Compound	Space group	Method	Result	experimental value
Ba2GeS3F2	Pnma	r²SCAN	electron effective mass along a 1.0 m0; conduction-band effective mass along c 2.5 m0; electron effective mass along b 16 m0	-
monoclinic KAmHfZrO$_{6}$	Cm, No. 8	r²SCAN	electron effective mass along b 17 m0; electron effective mass at 4° from c* 18 m0; electron effective mass at 4° from the a axis 47 m0	-
rhombohedral Nb$_{3}$AsP$_{6}$O$_{24}$	R3, No. 146	r²SCAN	in-plane (ab) electron effective mass 7.2 m0; conduction-band effective mass along c 10 m0	-
SiO2	P6322	r²SCAN	in-plane (ab) electron effective mass 0.58 m0; conduction-band effective mass along c 0.58 m0	SiO2 (amorphous): electron mass 0.5 m_e (film, tunnelling effective mass, thermally grown thin oxide, Fowler-Nordheim tunnelling)
C10H6N6O3	P-1	r2SCAN+rVV10	m$_{e}$* at 3° from the (010) plane normal 3.6 m0; electron effective mass at 3° from the a axis 7.3 m0	-
EuCuSF	P4/nmm	r²SCAN	in-plane (ab) electron effective mass 0.30 m0; conduction-band effective mass along c 0.43 m0	-
AgCuZrTe3	C2/m	r2SCAN+rVV10	electron effective mass along b 0.34 m0; m$_{e}$* (11° from [101]) 1.9 m0; electron effective mass in a direction tilted 26 degrees from the c axis 7.7 m0	-
hexagonal Cs$_{6}$WP$_{4}$	P6$_{3}$mc, No. 186	r2SCAN+rVV10	in-plane (ab) electron effective mass 4.4 m0; conduction-band effective mass along c 2.7 m0	-
CsHgAl2I8	P-3	r2SCAN+rVV10	in-plane (ab) electron effective mass 2.3 m0; conduction-band effective mass along c 21 m0	-
C6H8AuN3	C2/m	r2SCAN+rVV10	electron effective mass along b 0.16 m0; electron effective mass along a 1.2 m0; electron effective mass perpendicular to the ab plane 3.6 m0	-
orthorhombic CaNiMnO(PO$_{4}$)$_{2}$	Pnma, No. 62	r2SCAN+U	electron effective mass along b 0.33 m0; electron effective mass along a 8.8 m0; conduction-band effective mass along c 15 m0	-
C26H28CoN6O8	P-1	r2SCAN+rVV10	m$_{e}$* (5° from [1$\bar{1}$$\bar{1}$]) 8.8 m0; m$_{e}$* (32° from [01$\bar{1}$]) 13 m0; electron effective mass at 18° from the a axis 30 m0	-